First-principles data

Task: estimate the LAK on r²SCAN geometries result for an O atom (bonded to 2 In and 1 Ga; to 2 In, 1 Ga and 1 Zn without the defect; 3.49 Å from the defect) at interstitial H (charge -1; as a hydroxyl; nearest metals Ga at 2.6 Å, Ga at 2.6 Å, Zn at 3.1 Å, Zn at 3.1 Å and Zn at 3.2 Å) in amorphous InGaZnO₄ generated with a cooling rate of 3 K/ps (remark: such values missed their lab check; a learned potential made the glass; metals trap two of the electrons, and in HSE06 such forms are almost never as stable as charge +1; includes a lasting rearrangement of the glass).
Answer: quadrupole coupling C_Q of ¹⁷O 2.30 MHz